Calculated properties

* La2PtZn3Ga4 (P-4m2), neutral Zn interstitial, 30-atom cell: rev-vdW-DF2 near-Fermi-level density of states (DOS, window half-width ≈ 0.4 eV) 0.361 states/eV per atom
* MnCu3Te4 (#215), neutral Mn-on-Te antisite (Mn_Te), 32-atom cell: DFT (PBEsol) near-Fermi-level density of states (DOS, window half-width ≈ 0.4 eV) 0.487 states/eV per atom, near-EF spin polarization 44.62 %, total magnetization of the cell 15.2 μB, largest local magnetic moment (spin contribution) 4.256 μB
* Y3Pd2Zn (#164): DFT (PBEsol) near-Fermi-level density of states (DOS, window half-width ≈ 0.4 eV) 0.682 states/eV per atom, modulus of rigidity (Hill average) 32.73 GPa, Hill-averaged Young's modulus 87.40 GPa, C11 133.1 GPa, C12 68.40 GPa, C13 63.89 GPa
* LaIrPdAs2 (#129), Pb on the As site (Pb_As) (5-fold site), 1 in 16: DFT (PBEsol) (remark: doubtful: the differences between the cells may be largely numerical noise or rounding) near-Fermi-level density of states (DOS, window half-width ≈ 0.4 eV) 0.449 states/eV per atom
* MgY3Rh8 (#8), neutral Rh vacancy (V_Rh) (site 1 of 4), 36-atom cell: r2SCAN meta-GGA near-Fermi-level density of states (DOS, window half-width ≈ 0.4 eV) 0.733 states/eV per atom
* HfCo5 (#216), neutral Hf vacancy (V_Hf), 24-atom cell: r2SCAN meta-GGA near-Fermi-level density of states (DOS, window half-width ≈ 0.4 eV) 1.029 states/eV per atom, near-EF spin polarization -65.22 %, total magnetization of the cell 33.04 μB, largest local magnetic moment (spin contribution) 2.026 μB
* IrRh8 (#139), neutral Ir-on-Rh antisite (Ir_Rh) (next to 2 Ir and 10 Rh), 27-atom cell: r2SCAN meta-GGA near-Fermi-level density of states (DOS, window half-width ≈ 0.4 eV) 1.239 states/eV per atom
* Zr3CN (#160): r2SCAN meta-GGA (remark: doubtful: the average over energy may be far from the value at the Fermi level itself, and can even change the other way) near-Fermi-level density of states (DOS, window half-width ≈ 0.4 eV) 0.508 states/eV per atom
* MoPt3Cu2 (#123): DFT (PBEsol) near-Fermi-level density of states (DOS, window half-width ≈ 0.4 eV) 0.660 states/eV per atom
* ZnAl (#129), neutral Al-on-Zn antisite (Al_Zn), 32-atom cell: r2SCAN+rVV10 (remark: doubtful) near-Fermi-level density of states (DOS, window half-width ≈ 0.4 eV) 0.322 states/eV per atom
* AuInSb (#156): r2SCAN+SOC near-Fermi-level density of states (DOS, window half-width ≈ 0.4 eV) 0.498 states/eV per atom
* La6GeBi2Te3 (#12), neutral native La interstitial (La_i), 36-atom cell: vdW-DF2 near-Fermi-level density of states (DOS, window half-width ≈ 0.4 eV) 0.572 states/eV per atom